With ωB97M-V/SMD//B3LYP-D4, we obtain for the aqueous-phase hydrolysis of the Si-O linkage by water in the Si(OSiH₃)(OH)₂-OSiH₃ cluster representing SiO₂ (in neat water with 2 additional explicit waters, associative route) (remark: this method missed its lab check) a complexation free energy at 25 °C (reactant complex minus separated reactants) of 15.9 kJ/mol, a ΔG‡(TS1) vs. separated reactants (Si–O formation, 25 °C) of 58.4 kJ/mol, a free energy of intermediate 1 (adduct) at 25 °C with respect to the separated reactants of 56.0 kJ/mol, a G(INT2, adduct) − G(separated reactants) at 25 °C of 90.6 kJ/mol and a G(product complex) − G(separated reactants) at 25 °C of 30.6 kJ/mol.
Calculations on the aqueous oxidation of the Si-H bond of SiH(SiH3)(OH)-H (a cluster model of silicon) by HO2⁻ (3 further explicit waters, etchant at 1 mol/L, multistep oxidation) with r²SCAN-D4/SMD//B3LYP-D4 (remark: this method missed its lab check) yield a complexation free energy at 25 °C (reactant complex minus separated reactants) of -16.0 kJ/mol, a ΔG‡(TS1) vs. separated reactants (Si–O formation, 25 °C) of 15.3 kJ/mol, a ΔG(separated reactants → intermediate adduct) at 25 °C of -5.1 kJ/mol, a G_rel of TS2 (H–O formation + Si–H scission + O–O scission + H transfer, 25 °C, zero at isolated reactants) of 5.0 kJ/mol and a G(product complex) − G(separated reactants) at 25 °C of -444.5 kJ/mol.
Calculations on HF-mediated Si–O bond scission in the SiO₂ model cluster Si(OH)₃-OSi(OH)₃ in water (3 extra explicit H2O, [etchant] = 1 M, associative pathway) with PBE0-D3(BJ)/SMD//B3LYP-D4 (remark: this method missed its lab check) yield a complexation free energy at 25 °C (reactant complex minus separated reactants) of 4.1 kJ/mol.
Calculations on the wet-etch scission of the Si-N bond in the silicon oxynitride cluster Si(OSiH₃)(NH₂)₂-NHSiH₃ by 2 × HF (associative reaction path, 1 M etchant as a preformed complex, 3 added explicit waters) with ωB97M-V/SMD//B3LYP-D4 (remark: this method missed its lab check) yield a complexation free energy at 25 °C (reactant complex minus separated reactants) of -3.2 kJ/mol, a ΔG‡(TS1) vs. separated reactants (Si–F formation, 25 °C) of 5.5 kJ/mol, a free energy of intermediate 1 (adduct) at 25 °C with respect to the separated reactants of -43.2 kJ/mol, a free energy of the second transition state (2 hydrogen transfers) with respect to the isolated reactants at 25 °C of -37.5 kJ/mol, a G(INT2, adduct) − G(separated reactants) at 25 °C of -62.9 kJ/mol and a ΔG(TS3, Si–O formation) vs. separated reactants at 25 °C of -38.9 kJ/mol.
With r²SCAN-D4/SMD//B3LYP-D4, we obtain for Ge-Ge bond oxidation by aqueous peracetic acid (Ge cluster model Ge(OH)F₂-GeH₃) (multistep oxidation in 1 M etchant with 3 extra explicit solvent waters) (remark: this method missed its lab check) a complexation free energy at 25 °C (reactant complex minus separated reactants) of 20.8 kJ/mol, a Gibbs energy of the first intermediate relative to the separated reactants (with the bond broken and nothing in its place, 25 °C) of 38.3 kJ/mol, a G_rel of Int2 (bond cleaved without replacement, T = 25 °C, isolated reactants as zero) of 37.9 kJ/mol, a Gibbs energy of the third transition state relative to the separated reactants (Ge-O forms, O-O breaks and 2 H transfers, 25 °C) of 55.2 kJ/mol and a G(product complex) − G(separated reactants) at 25 °C of -341.4 kJ/mol.
Calculations on Si-N bond scission by aqueous H₃PO₄ in SiF₃-N(SiH₃)₂ (a model cluster for Si3N4) (no explicit water beyond the model, etchant concentration 1 mol·L⁻¹, associative mechanism) with ωB97M-V/C-PCM//B3LYP-D4 (remark: this method missed its lab check) yield a complexation free energy at 25 °C (reactant complex minus separated reactants) of 35.8 kJ/mol, a ΔG‡(TS1) vs. separated reactants (Si–O formation, 25 °C) of 33.5 kJ/mol, a free energy of intermediate 1 (adduct) at 25 °C with respect to the separated reactants of 25.5 kJ/mol, a ΔG‡(TS2, H transfer) measured from the separated reactants at 25 °C of 44.0 kJ/mol, a G(INT2, adduct) − G(separated reactants) at 25 °C of 17.2 kJ/mol and a Gibbs free energy of TS3 (Si-N bond cleavage) relative to the separated reactants at 25 °C of 29.9 kJ/mol.
With ωB97M-V/C-PCM//B3LYP-D4, we obtain for the aqueous cleavage of the In-N bond of InCl2(H2O)-NHIn(OH)2(H2O) (a cluster model of InN) by F⁻ (3 further explicit waters, etchant at 1 mol/L, a path on which the metal first binds the new group) (remark: this method missed its lab check; includes the metal's uptake of water; the metal may hold too few waters; forms with a further bridge, which can be much lower, were left out) a complexation free energy at 25 °C (reactant complex minus separated reactants) of -69.3 kJ/mol, a ΔG‡(TS1) vs. separated reactants (In–F formation, 25 °C) of -22.9 kJ/mol, a free energy at 25 °C of the intermediate with the bond unbroken and a new non-aqua ligand on the metal centre, relative to the isolated reactants of -81.9 kJ/mol, a ΔG of TS2 vs. separated reactants (In–N cleavage, 25 °C) of -8.8 kJ/mol and a G(product complex) − G(separated reactants) at 25 °C of -95.2 kJ/mol.
With PBE0-D3(BJ)/SMD//B3LYP-D4, we obtain for Si–N bond scission by NH₄⁺/HF₂⁻ in water for the Si(NHSiH₃)(NH₂)₂-NH₂ cluster model of silicon nitride (associative reaction path, 1 M etchant as a preformed complex, 3 added explicit waters) (remark: this method missed its lab check) a complexation free energy at 25 °C (reactant complex minus separated reactants) of -1.4 kJ/mol, a ΔG‡(TS1) vs. separated reactants (Si–F formation, 25 °C) of 23.6 kJ/mol, a ΔG(separated reactants → intermediate adduct) at 25 °C of -36.8 kJ/mol, a ΔG of TS2 vs. separated reactants (Si–N cleavage, 25 °C) of -6.3 kJ/mol and a G(product complex) − G(separated reactants) at 25 °C of -58.1 kJ/mol.
With ωB97M-V/SMD//B3LYP-D4, we obtain for the aqueous cleavage of the Si-N bond of SiF3-N(SiH3)2 (a cluster model of silicon nitride) by F⁻ (no further explicit waters, etchant at 1 mol/L, associative path) (remark: this method missed its lab check; with so few waters the separated reactants lie too high, so the etchant seems too reactive) a complexation free energy at 25 °C (reactant complex minus separated reactants) of 18.5 kJ/mol, a ΔG‡(TS1) vs. separated reactants (Si–F formation, 25 °C) of 22.1 kJ/mol, a ΔG(separated reactants → intermediate adduct) at 25 °C of -116.8 kJ/mol and a G(product complex) − G(separated reactants) at 25 °C of 48.4 kJ/mol.
Calculations on the aqueous oxidation of the Si-Ge bond of SiH2(GeH3)-GeH3 (a cluster model of SiGe) by HO2⁻ (2 further explicit waters, etchant at 1 mol/L, multistep oxidation) with r²SCAN-D4/SMD//B3LYP-D4 (remark: this method missed its lab check) yield a complexation free energy at 25 °C (reactant complex minus separated reactants) of 31.2 kJ/mol, a ΔG‡(TS1) vs. separated reactants (Si–O formation, 25 °C) of 32.6 kJ/mol, a ΔG(separated reactants → intermediate adduct) at 25 °C of 14.5 kJ/mol, a G_rel of TS2 (Ge–O formation, Si–Ge and O–O scission, H-transfer, 25 °C, zero at isolated reactants) of 21.4 kJ/mol and a G(product complex) − G(separated reactants) at 25 °C of -400.7 kJ/mol.
Calculations on H₃O⁺-assisted hydrolytic cleavage of the Ge–O linkage of Ge(OH)₃-OSiH₃ (a molecular model of SiGe oxide) in water (no explicit water beyond the model, etchant concentration 1 mol·L⁻¹, associative mechanism) with PBE0-D3(BJ)/SMD//B3LYP-D4 (remark: this method missed its lab check; with so few waters the separated reactants lie too high, so the etchant seems too reactive) yield a complexation free energy at 25 °C (reactant complex minus separated reactants) of -9.3 kJ/mol, an activation free energy ΔG‡ from the isolated reactants to TS1 at 25 °C (H transfer with formation of the Ge-O bond) of 53.4 kJ/mol, a ΔG(separated reactants → intermediate adduct) at 25 °C of 14.5 kJ/mol and a G(product complex) − G(separated reactants) at 25 °C of 11.6 kJ/mol.
Calculations on the aqueous cleavage of the Si-B bond of SiH2(OH)-BH3⁻ (a cluster model of boron-doped silicon) by acid hydrolysis with H3O⁺ (3 further explicit waters, etchant at 1 mol/L, direct path with no adduct) with DLPNO-CCSD(T)/CBS//B3LYP-D4 plus ωB97M-V/SMD solvation (remark: this method missed its lab check; probably too high, as the hydronium must stay beside the bond) yield a complexation free energy at 25 °C (reactant complex minus separated reactants) of 20.9 kJ/mol, a Gibbs free energy change from the isolated reactants to the first transition state, which involves hydrogen transfer, at 25 °C of 67.4 kJ/mol, a relative Gibbs energy of the intermediate (bond unbroken, 25 °C, separated reactants = 0) of -2.5 kJ/mol, a relative free energy of the second TS (reference: separated reactants), Si–O bond forming as the Si–B bond breaks, 25 °C of 7.4 kJ/mol and a G(product complex) − G(separated reactants) at 25 °C of -60.4 kJ/mol.
Calculations on the reaction of H₂PO₄⁻ with Si(OH)₂-O in the Si(OH)₂O(SiH₂O)₄ ring (cluster model of SiO₂) in aqueous solution, breaking the Si-O bond (3 extra explicit H2O, [etchant] = 1 M, associative pathway) with ωB97M-V/SMD//B3LYP-D4 (remark: this method missed its lab check) yield a complexation free energy at 25 °C (reactant complex minus separated reactants) of 10.4 kJ/mol, a ΔG‡(TS1) vs. separated reactants (Si–O formation, 25 °C) of 31.6 kJ/mol, a ΔG(separated reactants → intermediate adduct) at 25 °C of 26.4 kJ/mol, a Gibbs energy of the Si–O cleavage/H-transfer transition state TS2 at 25 °C relative to the reactants at infinite separation of 49.8 kJ/mol and a G(product complex) − G(separated reactants) at 25 °C of 4.1 kJ/mol.
With r²SCAN-D4/SMD//B3LYP-D4, we obtain for the aqueous oxidation of the Si-Ge bond of SiH3-GeH3 (a cluster model of SiGe) by peracetic acid with HF (3 further explicit waters, etchant at 1 mol/L, its parts already together, one-step oxidation) (remark: this method missed its lab check) a complexation free energy at 25 °C (reactant complex minus separated reactants) of 27.3 kJ/mol, a transition-state Gibbs free energy relative to separated reactants, Si-O and Ge-O formation, Si-Ge and O-O cleavage and 2 H transfers at 25 °C of 77.1 kJ/mol and a G(product complex) − G(separated reactants) at 25 °C of -396.8 kJ/mol.
Calculations on the aqueous cleavage of the Si-O bond of Si(OH)3-OH by water (helped by H2PO4⁻) (3 extra explicit H2O, [etchant] = 1 M, associative pathway) with PBE0-D3(BJ)/SMD//B3LYP-D4 (remark: this method missed its lab check) yield a complexation free energy at 25 °C (reactant complex minus separated reactants) of -5.8 kJ/mol, a free energy of intermediate 1 (adduct) at 25 °C with respect to the separated reactants of 54.0 kJ/mol, a ΔG‡(TS2, H transfer) measured from the separated reactants at 25 °C of 54.3 kJ/mol, a G(INT2, adduct) − G(separated reactants) at 25 °C of 46.2 kJ/mol, a Gibbs free energy of TS3 (Si-O bond cleavage) relative to the separated reactants at 25 °C of 56.9 kJ/mol and a G(product complex) − G(separated reactants) at 25 °C of 3.7 kJ/mol.
With ωB97M-V/SMD//B3LYP-D4, we obtain for the aqueous cleavage of the Si-O bond of SiF3-OSiH3 (a cluster model of SiO2) by H3PO4 (4 further explicit waters, etchant at 1 mol/L, associative path) (remark: this method missed its lab check) a complexation free energy at 25 °C (reactant complex minus separated reactants) of 18.2 kJ/mol, a ΔG‡(TS1) vs. separated reactants (Si–O formation, 25 °C) of 20.0 kJ/mol, a free energy of intermediate 1 (adduct) at 25 °C with respect to the separated reactants of 4.3 kJ/mol, a free energy of the second transition state (formation of the Si–O bond) relative to the isolated reactants at 25 °C of 33.3 kJ/mol, a G(INT2, adduct) − G(separated reactants) at 25 °C of 7.5 kJ/mol and a Gibbs energy of the third reaction intermediate (adduct) minus the summed Gibbs energies of the individual reactants at 25 °C of 18.7 kJ/mol.
With ωB97M-V/SMD//B3LYP-D4, we obtain for H₃PO₄-assisted hydrolysis of the Si–O bond in Si(OH)₃-OTi(OH)₃ (titanium silicate cluster model) in aqueous solution (3 extra explicit H2O, [etchant] = 1 M, associative pathway) (remark: this method missed its lab check; includes the metal's uptake of water; the metal may hold too few waters; forms with a further bridge, which can be much lower, were left out) a complexation free energy at 25 °C (reactant complex minus separated reactants) of -28.1 kJ/mol, a first transition-state Gibbs energy referenced to infinitely separated reactants (silicon–oxygen bond formation and 2 hydrogen transfers, 25 °C) of 48.0 kJ/mol, a ΔG(separated reactants → intermediate adduct) at 25 °C of 41.9 kJ/mol, a ΔG of TS2 vs. separated reactants (Si–O cleavage, 25 °C) of 53.3 kJ/mol and a G(product complex) − G(separated reactants) at 25 °C of 1.6 kJ/mol.
Calculations on the wet-etch step in which H₂O₂ cleaves the Ga-N bond of Ga(OH)₂(H₂O)-NHGa(OH)₂(H₂O), a cluster representing GaN, in water without breaking its own O-O bond (extra explicit waters: 3, etchant: 1 M, path: new group binds to the metal first) with ωB97M-V/C-PCM//B3LYP-D4 (remark: this method missed its lab check; includes the metal's uptake of water; the metal may hold too few waters; forms with a further bridge, which can be much lower, were left out) yield a complexation free energy at 25 °C (reactant complex minus separated reactants) of -19.9 kJ/mol, a free energy at 25 °C of the intermediate with the bond unbroken and a new non-aqua ligand on the metal centre, relative to the isolated reactants of -8.8 kJ/mol and a G(product complex) − G(separated reactants) at 25 °C of -20.5 kJ/mol.
With LC-ωPBE-D3(BJ)/SMD//B3LYP-D4, we obtain for the aqueous cleavage of the Si-O bond of Si(OSi(OH)3)F2-OSi(OH)3 (a cluster model of SiO2) by HF2⁻ (3 further explicit waters, etchant at 1 mol/L, associative path) (remark: this method missed its lab check) a complexation free energy at 25 °C (reactant complex minus separated reactants) of -4.5 kJ/mol, a ΔG‡(TS1) vs. separated reactants (Si–F formation, 25 °C) of 22.6 kJ/mol, a free energy of intermediate 1 (adduct) at 25 °C with respect to the separated reactants of -6.2 kJ/mol, a Gibbs free energy of TS2 (Si–F bond formation with H transfer) relative to the separated reactants at 25 °C of 20.0 kJ/mol, a G(INT2, adduct) − G(separated reactants) at 25 °C of -2.5 kJ/mol and a Gibbs energy of the third reaction intermediate (adduct) minus the summed Gibbs energies of the individual reactants at 25 °C of -10.1 kJ/mol.
With ωB97M-V/SMD//B3LYP-D4, we obtain for the aqueous-phase hydrolysis of the In-O linkage by water in the In(OH)₂(H₂O)-OIn(OH)₂(H₂O) cluster representing In₂O₃ (pure-water hydrolysis, 3 explicit water molecules added) (remark: this method missed its lab check; includes the metal's uptake of water; the metal may hold too few waters; forms with a further bridge, which can be much lower, were left out) a complexation free energy at 25 °C (reactant complex minus separated reactants) of -50.9 kJ/mol, a free energy barrier to In–O bond breaking measured from the isolated reactants at 25 °C of -19.2 kJ/mol and a G(product complex) − G(separated reactants) at 25 °C of -23.3 kJ/mol.
Calculations on Si-N cleavage by F⁻(aq) + NH₄⁺(aq) in Si(OH)₂F-NHSiH₃ (SiN cluster model) (associative reaction path, 1 M etchant as a preformed complex, 3 added explicit waters) with ωB97M-V/SMD//B3LYP-D4 (remark: this method missed its lab check) yield a complexation free energy at 25 °C (reactant complex minus separated reactants) of 10.5 kJ/mol, a ΔG‡(TS1) vs. separated reactants (Si–F formation, 25 °C) of 24.1 kJ/mol, a free energy of intermediate 1 (adduct) at 25 °C with respect to the separated reactants of 1.1 kJ/mol, a ΔG‡(TS2, H transfer) measured from the separated reactants at 25 °C of 26.6 kJ/mol, a G(INT2, adduct) − G(separated reactants) at 25 °C of 11.3 kJ/mol and a ΔG(isolated reactants → TS3) at 25 °C with Si-N bond breaking and H transfer in TS3 of 12.4 kJ/mol.